{"formula": "aminated monoclinic HfO2(001) surface with 3.8 NH2 and 3.8 OH groups per nm² (all in bridging sites)", "case": "reaction O-H* + MoF6 → O-MoF5* + HF, surface cell area 1.06 nm², p = 10 Pa", "xc": "transition-state theory on optB88-vdW//r²SCAN+rVV10", "remark": "r2SCAN+rVV10 missed its lab check on sticking probabilities; a lower path may exist; the slab has a lower form", "log10 of the reverse rate constant in s⁻¹ at 250 °C": 9.8, "log10 of the reactive sticking probability at 250 °C": -1.5}